DFT results

When ThAsTe in P4/nmm is calculated with r2SCAN+rVV10, the formation energy per atom is -1.37 eV per atom. When Cr4SnSe8 in F-43m is calculated with r2SCAN meta-GGA, the proportion of the positive part of the thermal expansion coefficient α at room temperature cancelled by phonons with Grüneisen parameter γ < 0, from the r2SCAN functional is 0.00 % and the mean linear thermal expansion coefficient at room temperature within the full quasi-harmonic approximation (r2SCAN) is 10.6 ppm/K. We ran r2SCAN+rVV10 on ordered Cd<sub>0.5</sub>Zn<sub>0.5</sub>Te in I-42d and found that its density is 5.72 g/cm3, its ΔE vs. competing phases is 3 meV/atom and its cohesive energy per atom is 2.51 eV per atom. We ran r2SCAN meta-GGA on ThMn<sub>2</sub>Si<sub>2</sub> in I4/mmm and found that its density is 7.49 g/cm3, its ΔE vs. competing phases is -104 meV/atom, its cohesive energy per atom is 4.98 eV per atom and its electronic DOS g(E<sub>F</sub>) is 0.36 per eV per atom.